formula, space group, theory, result
BiAgCaSe3, P21/m, r2SCAN+rVV10, distance to the next valence band 0.19 eV
Sr7Pt3, Pnma, r2SCAN meta-GGA, nearest neighbours (Sr–Pt) 3.02 Å